With rev-vdW-DF2, we obtain for *CHC(O)CHC(O)O → *CC(O)CHC(O)O + *H over Rh(100) a r(C···H) of the scissile bond in the transition structure of 1.53 Å, an abs(ν_imag) at the TS, rigid slab of 730 cm⁻¹, a net QTAIM charge on the adsorbate in the transition state of -1.29 e and a ZPVE correction to the forward barrier height of -0.14 eV.
Calculations on the band of the bend of OH bonded to Si (mixed with the Si-O stretch of OH bonded to Si; bend of CH bonded to two C and Hf; one mode per cell) at the reacting site after the step O-H* + HfCp2Me2 → O-Hf(C5H5)2Me* + CH4 on (101) surface of α-cristobalite SiO2 with 4.9 Q³ silanols/nm² (1.6 nm² cell) with rev-vdW-DF2 (remark: such values missed their lab check in r2SCAN+rVV10; the product may have lower forms) yield a harmonic wavenumber of 895 cm⁻¹.
Calculations on the gas-phase protolysis Hf(OH)Cl3 + H2O → Hf(OH)2Cl2 + HCl with PW6B95-D3(BJ)//ωB97X-D3(BJ) (remark: the same calculation in ωB97M-V missed its lab check on activation energies; the saddle lies below the separated products) yield an enthalpy of activation at 298 K (singlet pathway, from separated reactants) of 19.7 kJ mol⁻¹.
Calculations on the ligand transfer F* + Ga(CH3)3 → CH3* + GaF(CH3)2, which hands CH3 to a top Hf atom (originally bonded to 5 F and 1 O) on amorphous HfO2 with 6.7 F/nm² (1.19 nm² cell) with ωB97M-V//r2SCAN+rVV10 (remark: r2SCAN+rVV10 missed its lab check on barriers; a higher saddle may lie on the way; a lower path may exist; one patch of a glass that a learned potential made; the barrier may be largely the molecule's release from another site; the saddle may be that of another motion; the surface is metastable, as it has a lower form) yield an activation barrier relative to the adsorbed state of 1.57 eV, an energy of the transition state relative to the isolated reactants of 0.60 eV and a barrier for the reverse step, starting from the adsorbed products of 1.25 eV.
With PBEsol (partly with r2SCAN force constants) + T-matrix and Boltzmann transport, we obtain for a gold substitutional on germanium in zinc blende GeSi in No. 216 (ordered model, charge +1, no free-carrier scattering) (remark: the same calculation in r2SCAN missed its lab check on dopants that give free carriers; rough, as its electronic state depends on the k-points; the real, disordered material conducts heat much less well; the force constants are rough) a lattice thermal conductivity κL (300 K, 1e17 defects/cm³) of 105 W/m·K, a κ_lat(300 K) at a defect concentration of 1×10¹⁸ cm⁻³ of 89.3 W/m·K, a phonon thermal conductivity at room temperature and a defect density of 1 × 10¹⁹ cm⁻³ of 54.6 W/m·K and a phonon thermal conductivity at room temperature and a defect density of 1 × 10²⁰ cm⁻³ of 20.9 W/m·K.
Calculations on a Ga atom (with a share of the trapped electrons; neighbours O at 1.90, 1.93 and 1.93 Å; nearest metal Ga at 2.66 Å; 1.64 Å from the defect) at an O vacancy (charge 0; the missing O was bonded to 3 Ga; nearest metals Ga at 1.5 Å, Ga at 1.6 Å, Ga at 2.4 Å, In at 3.4 Å and Ga at 3.4 Å) in amorphous In-Ga oxide (In:Ga = 1:1) with HSE06 ΔSCF on r2SCAN geometries (remark: not checked against measurements; a learned potential made the glass) yield a Ga 2p binding energy relative to the average for gallium in the defect-free film of -0.37 eV.
Calculations on the etch step (*Ge)GeBr3 + F(g) → *Ge• + GeBr3F(g) (F• breaking the last Ge-Ge back bond; once the site has reacted with 2 Br2) on Ge(100)-(2×1), with one Br on each dimer atom (1.28 nm² cell) with HSE06-D3(BJ)//r2SCAN+rVV10 with a ωB97M-V cluster correction (remark: not checked against measurements; includes the strain of a crowded layer; other bonds change too) yield a ΔE_rxn (separated reactants → separated products) of -5.05 eV, an E(adsorbed products) − E(separated reactants) of -5.58 eV and a product desorption energy of 0.53 eV.
Calculations on a surface Zr atom (bonded to 6 O and H; 0.9 Å below the adsorbate-free surface's top heavy atom) beside intact adsorbed SiH2(NEt2)2 on ZrO2(-111) (monoclinic, clean surface) (coverage 0.75 per nm²) with r2SCAN on r2SCAN+rVV10 geometries yield a Bader charge on Zr in the ground state of 2.60 e and an atoms-in-molecules (AIM) charge on Zr with the core vacancy present and its charge counted of 2.64 e.
With DD-PBE0 on HSE06 geometries, we obtain for a vanadium substitutional on indium in bixbyite In2O3 in No. 206 (charge +1, spin 1/2, on the In site with 6 O at a mean 2.19 Å, about C2 symmetry, nucleus: In with 6 O at 2.13 to 2.26 Å, 3.35 Å from the atom with the most spin, mean of 2 alike) (remark: the sign means little, as η is near 1) a CQ(¹¹⁵In) of 94.7 MHz.
Calculations on a beryllium–phosphorus defect pair (Be_Ga–P_N) in wurtzite GaN (charge 0, spin 1/2, about Cs symmetry, nucleus: Ga with 3 N at 1.92 to 1.94 Å and 1 P at 2.24 Å, 2.24 Å from the atom with the most spin, mean of 2 alike) with PBEsol on HSE06 geometries (remark: the isotropic part lacks core polarization) yield an A_iso(⁶⁹Ga) of -26.3 MHz and a ⁶⁹Ga anisotropic hyperfine parameter b (A∥ = a + 2b) of 3.80 MHz.
Calculations on adsorbed CH2NH2 → adsorbed CH2NH + adsorbed H on θ-CuAl2(101) with Al/Cu termination with rev-vdW-DF2 yield a r(N···H) of the scissile bond in the transition structure of 1.63 Å, an abs(ν_imag) at the TS, rigid slab of 1053 cm⁻¹, a net QTAIM charge on the adsorbate in the transition state of -1.51 e and a ZPVE correction to the forward barrier height of -0.24 eV.
With r²SCAN, we obtain for H interstitial in the interfacial region of HfO2 on In-terminated (001) InAs (2.1 Å into the InAs from interface 1, the upper cation-terminated (001) face of InAs against HfO2, bonded to 1 As at charge +1, bonded to 1 In at charge -1, Fermi level at the VBM of InAs, against H2 molecules) (remark: one site in one model; not checked against measurements) a defect formation energy in charge state +1 of 0.19 eV, a defect formation energy in charge state 0 of 1.06 eV and a defect formation energy in charge state -1 of 1.72 eV.
Calculations on an iron substitutional on ruthenium in RuTi in No. 221 with optB86b-vdW on r2SCAN geometries (remark: not checked against measurements) yield a Fe impurity formation energy, referenced to bulk Fe and bulk Ru of 0.70 eV.
Calculations on an O atom (neighbours In at 2.07 Å (which has 5 O), In at 2.13 Å (5 O), In at 2.17 Å (5 O), In at 2.42 Å (6 O); 3.99 Å from the defect) at an O vacancy (charge +2; the missing O was bonded to 2 In and 1 Zn; nearest metals Zn at 1.5 Å, In at 2.1 Å, Zn at 2.7 Å, In at 2.9 Å and Zn at 3.1 Å) in amorphous indium zinc oxide with an atomic In:Zn ratio of 2:1 with r2SCAN with a full core hole (remark: such values missed their lab check; a learned potential made the glass) yield an oxygen K-edge absorption threshold shift ΔE relative to the same atom in the absence of the defect of -0.45 eV and an O K-edge XANES centroid shift (same atom, with defect minus without) of -0.24 eV.
Calculations on the etch step FNO(g) → F (held as an anion, near the surface but with no covalent bond to it) + NO (near the surface, with no covalent bond to it), with none of the surface's bonds parted, where the NO is held as a cation (the first reaction of FNO near the Si-Si back bond of (*Si)2(*SiCl)SiCl) on Si(100)(2×1) with two Cl atoms per dimer (one on each Si) (1.18 nm² cell) with rev-vdW-DF2//r2SCAN+rVV10 (remark: not checked against measurements) yield an E_ads of the reactant (negative if bound) of -0.17 eV and a ΔE (separated reactants → product) of -0.23 eV.
Calculations on the first saddle point along the Si–O bond-breaking path for Si(OH)3-OSi(OH)2F (SiO2 cluster model) + H2O in the aqueous phase (3 further explicit waters, in pure water, associative path; at this point: Si-O forms) with ωB97M-V/SMD//B3LYP-D4 yield a WBI of the Si–O bond to the leaving group of 0.68, a q_IAO(central Si) of 1.91 e, an IAO-derived partial atomic charge on the O being displaced of -1.02 e and a Wiberg bond index of the forming Si–O bond of 0.23.